Computed values

crystal, symmetry, case, method, result
trigonal ordered Mg0.125Cd0.375Zn0.5O, P3m1, -1% biaxial strain parallel to (0001), DFT-PBEsol, perpendicular strain ε⊥ along the (0001) normal 1.046 %
tetragonal ordered Hf0.75Zr0.25O2, I-42m, -, HSE06@PBE, calculated Eg^dir 6.408 eV
monoclinic ordered WS0.5Se1.5, C2/m, sheared by +3% between the [010] and [100] axes, rev-vdW-DF2, calculated Eg^dir 1.289 eV
orthorhombic Sr2InSbS6, Pmm2, -, DFT-PBEsol, mean atomic volume 26 Å^3/atom